SNF in P$\bar{4}$2$_1$c, No. 114 | HSE06+D3(BJ) | computed energy gap: 4.9 eV
VSi in P2$_1$3, No. 198 | PBEsol+DMFT | largest long-lived d-shell local moment in the paramagnetic state: 0.156 μB | largest unscreened (instantaneous) d-shell local moment: 1.870 μB | quasiparticle mass renormalization: 1.244